{"formula": "PtZrHfS6", "sg": "Cm", "xc": "r2SCAN+rVV10", "⟨d_NN⟩ (S site, 3-fold coordination) [Å]": 2.508}